{"formula": "CoPt3", "sg": "R-3m", "xc": "r2SCAN", "remark": "metallic, and in good metals electrons carry most of the heat", "bulk modulus divided by modulus of rigidity": 2.82, "longitudinal elastic wave velocity (vl) [km/s]": 4.45, "transverse sound velocity [km/s]": 2.18, "average speed of sound [km/s]": 2.45, "θ_Debye [K]": 300, "minimum lattice contribution to the thermal conductivity [W/mK]": 0.83}
{"formula": "Tl3U2VSe6", "sg": "C2/m", "xc": "r2SCAN+rVV10", "magnetic moment at the U site [μB]": 2.38, "magnetic moment at the V site [μB]": 2.47}
{"formula": "Rb2FeGeF6", "sg": "Immm", "xc": "HSE06", "calculated band gap Eg [eV]": 4.02}
{"formula": "La2Pt6SiSb", "sg": "Pmmn", "xc": "r2SCAN", "Fermi-level density of states g(EF) in the presence of SOC [per eV per atom]": 0.38}
{"formula": "YRuRhSi2", "sg": "I-4m2", "xc": "r2SCAN", "avg. Bader vol. (Y) [Å^3]": 14.7, "avg. Bader vol. (Ru) [Å^3]": 19.5, "avg. Bader vol. (Rh) [Å^3]": 19.3, "avg. Bader vol. (Si) [Å^3]": 14.2}
{"formula": "Cu2(NO3)4·5H2O", "sg": "C2/c", "xc": "r2SCAN+rVV10", "VB1–VB2 splitting in the spin channel of the VBM [eV]": 0.00}
{"formula": "YMn8Fe4", "sg": "Cm", "xc": "r2SCAN", "magnetic moment per atom [μB/atom]": 0.11}
{"formula": "Y2MgPt3Ge4", "sg": "P-4m2", "xc": "r2SCAN", "CIELAB lightness L*": 73, "color coordinate a*": -1, "yellowness (b*)": 1, "C*ab": 2}
{"formula": "SrNi5Zn7", "sg": "Imm2", "xc": "r2SCAN", "avg. Bader vol. (Sr) [Å^3]": 16.1, "avg. Bader vol. (Ni) [Å^3]": 13.5, "avg. Bader vol. (Zn) [Å^3]": 13.8}
{"formula": "ZrTaB3", "sg": "Cmcm", "xc": "r2SCAN", "intraband plasma frequency [eV]": 4.19, "RMS Fermi velocity [×10⁵ m/s]": 7.19, "product of electrical resistivity ρ and carrier mean free path λ [×10⁻¹⁶ Ω m²]": 21.2, "minimum plasma energy ħω_p [eV]": 3.88, "maximum plasma frequency [eV]": 4.65, "electrical resistivity times electron mean free path (ρ·λ) for transport along the best axis [×10⁻¹⁶ Ω m²]": 17.1}
{"formula": "SrLaInO4", "sg": "Pca21", "xc": "r2SCAN", "principal EFG component Vzz at the Sr site [×10²¹ V/m²]": 6.14, "Sr-site field-gradient asymmetry parameter": 0.82, "magnitude of e²qQ/h at the Sr site [MHz]": 45.3, "frequency of the uppermost Sr NQR line [MHz]": 7.12, "principal EFG component Vzz at the La site [×10²¹ V/m²]": 14.3, "La-site field-gradient asymmetry parameter": 0.72}
{"formula": "Ba5Fe3F19", "sg": "I4/m", "xc": "r2SCAN+U", "magnetic moment per atom [μB/atom]": 0.00}
{"formula": "(H3O)C2O2Cl3·5H2O", "sg": "P-1", "xc": "r2SCAN+rVV10", "electron DOS mass mde [m_0]": 15, "CB effective density of states at room temperature [per cm³]": 1.5e+21, "energy of the next conduction band above the lowest one [eV]": 0.21, "mh* [m_0]": 27, "mdh* [m_0]": 15, "300 K effective density of valence-band states NV [per cm³]": 1.5e+21}
{"formula": "Na2LiCuTe2", "sg": "Ibam", "xc": "r2SCAN shifted to the HSE06 gap", "calculated energy difference ΔE (absorption onset minus band gap) [eV]": 0.13, "photon energy hν at the 10 per micron onset of direct absorption [eV]": 3.14, "linear absorption coefficient (direct transitions, 589 nm) [per μm]": 0.00, "ideal solar cell efficiency for a 0.5 μm thick absorber with direct absorption only [%]": 13.1}
{"formula": "Pd5Bi2Sb2", "sg": "C2/m", "xc": "r2SCAN", "interband imaginary permittivity ε″ at 3 eV": 13, "interband imaginary permittivity ε″ at 5 eV": 8.7}
{"formula": "Zr2Pt9Zn", "sg": "P4/mmm", "xc": "r2SCAN", "remark": "metallic, and in good metals electrons carry most of the heat", "bulk modulus divided by modulus of rigidity": 2.49, "longitudinal elastic wave velocity (vl) [km/s]": 4.55, "transverse sound velocity [km/s]": 2.33, "average speed of sound [km/s]": 2.61, "θ_Debye [K]": 310, "minimum lattice contribution to the thermal conductivity [W/mK]": 0.81}
{"formula": "Ti2V4Al3N3", "sg": "C2/c", "xc": "r2SCAN", "magnetic moment per atom [μB/atom]": 0.00}
{"formula": "Mg2Co3Ni", "sg": "R-3m", "xc": "r2SCAN", "intraband plasma frequency [eV]": 5.95, "RMS Fermi velocity [×10⁵ m/s]": 5.00, "product of electrical resistivity ρ and carrier mean free path λ [×10⁻¹⁶ Ω m²]": 8.76, "minimum plasma energy ħω_p [eV]": 5.52, "maximum plasma frequency [eV]": 6.15, "electrical resistivity times electron mean free path (ρ·λ) for transport along the best axis [×10⁻¹⁶ Ω m²]": 8.17}
{"formula": "Cs2(N3)Br", "sg": "P4/mbm", "xc": "r2SCAN+rVV10 shifted to the HSE06 gap", "photon energy hν at the 1 per micron onset of direct absorption [eV]": 5.52, "calculated energy difference ΔE (absorption onset minus band gap) [eV]": 0.25, "photon energy hν at the 10 per micron onset of direct absorption [eV]": 5.86, "linear absorption coefficient (direct transitions, 589 nm) [per μm]": 0.00, "ideal solar cell efficiency for a 0.5 μm thick absorber with direct absorption only [%]": 0.0}
{"formula": "Ca2InSbAs", "sg": "P21/m", "xc": "r2SCAN+rVV10", "stiffness coefficient c44 [GPa]": 28.8, "stiffness coefficient c55 [GPa]": 25.2, "stiffness coefficient c66 [GPa]": 26.0, "stiffness coefficient c15 [GPa]": -3.5, "stiffness coefficient c25 [GPa]": 5.2, "stiffness coefficient c35 [GPa]": -5.5}
{"formula": "Ba3Bi4", "sg": "Cmcm", "xc": "r2SCAN+rVV10", "stiffness coefficient c11 [GPa]": 51.7, "stiffness coefficient c12 [GPa]": 25.1, "stiffness coefficient c13 [GPa]": 25.4, "stiffness coefficient c22 [GPa]": 57.6, "stiffness coefficient c23 [GPa]": 21.7, "stiffness coefficient c33 [GPa]": 52.7}
{"formula": "B2 MnNi", "sg": "Pm-3m", "xc": "r2SCAN with spin–orbit coupling", "orbital moment of Mn for a-axis magnetisation [μB]": 0.007, "orbital moment of Ni for a-axis magnetisation [μB]": 0.048}
{"formula": "FrKSnO3", "sg": "C2/c", "xc": "r2SCAN", "oxygen 2p occupation number per atom": 5.1, "normalized first moment of the occupied O 2p projected density of states about the VBM [eV]": -1.62}
{"formula": "TiPt6Zn5", "sg": "C2/m", "xc": "r2SCAN", "G-modulus [GPa]": 75.5, "Young's modulus [GPa]": 201, "Poisson coefficient": 0.33, "mass density [g/cm^3]": 14.9, "bulk modulus B [GPa]": 201, "universal anisotropic index": 0.46}
{"formula": "Ta7Mo5", "sg": "Cmmm", "xc": "r2SCAN", "PDOS(EF) of tantalum 5d orbitals per eV per atom of Ta": 0.72, "PDOS(EF) of molybdenum 4d orbitals per eV per atom of Mo": 0.54}
{"formula": "Cu3PO4", "sg": "P-43m", "xc": "r2SCAN", "interband imaginary permittivity ε″ at 3 eV": 1.7, "interband imaginary permittivity ε″ at 5 eV": 2.1}
{"formula": "KNaPt(CN)4·3H2O", "sg": "Cc", "xc": "r2SCAN+rVV10", "cohesive energy per atom with spin-orbit coupling (SOC) [eV/atom]": 4.62}
{"formula": "YTa(PO4)2(SO4)", "sg": "Cc", "xc": "r2SCAN", "hole effective mass at 2° from the c axis [m_0]": 2.0, "m* of holes at 2° from the normal to (100) [m_0]": 21, "hole effective mass along the b axis [m_0]": 22}
{"formula": "YbCuAl", "sg": "P-62m", "xc": "r2SCAN", "avg. Bader vol. (Yb) [Å^3]": 16.5, "avg. Bader vol. (Cu) [Å^3]": 23.0, "avg. Bader vol. (Al) [Å^3]": 16.6}
{"formula": "C19H30I2N5Rh", "sg": "P1", "xc": "r2SCAN+rVV10", "electron effective mass along a direction 8° from [001] [m_0]": 8.5, "me* (19° from a*) [m_0]": 27}
{"formula": "Y8PtGa2", "sg": "C2/m", "xc": "r2SCAN", "stiffness coefficient c11 [GPa]": 80.9, "stiffness coefficient c12 [GPa]": 37.8, "stiffness coefficient c13 [GPa]": 42.8, "stiffness coefficient c22 [GPa]": 91.2, "stiffness coefficient c23 [GPa]": 49.6, "stiffness coefficient c33 [GPa]": 83.3}
{"formula": "Ti3VMo", "sg": "P21/m", "xc": "r2SCAN", "intraband plasma frequency [eV]": 2.17, "RMS Fermi velocity [×10⁵ m/s]": 1.77, "product of electrical resistivity ρ and carrier mean free path λ [×10⁻¹⁶ Ω m²]": 20.7, "minimum plasma energy ħω_p [eV]": 2.02, "maximum plasma frequency [eV]": 2.33, "electrical resistivity times electron mean free path (ρ·λ) for transport along the best axis [×10⁻¹⁶ Ω m²]": 19.2}